DFT results

When the aqueous cleavage of the Ge-Ge bond of GeH3-GeH3 (a cluster model of germanium) by water (helped by H3PO4) (extra explicit H2O: 3, etchant: 1 mol/L, pathway: direct, no adduct) is calculated with ωB97M-V/SMD//B3LYP-D4 (remark: this method missed its lab check), the electronic energy change on forming the reactant complex from the isolated reactants is -24.6 kJ mol⁻¹, the electronic energy of the first transition state relative to the separated reactants (Ge-O forms, Ge-Ge breaks and H transfer) is 130.7 kJ/mol, the intermediate's electronic energy (after bond scission and attachment of a new group to the center) referenced to the reactants at infinite separation is 123.3 kJ mol⁻¹, the ΔE_elec of transition state TS2 (2-fold H transfer) vs. separated reactants is 133.8 kJ mol⁻¹ and the electronic energy of the post-reactive complex measured from the reactants at infinite separation is 1.5 kJ mol⁻¹.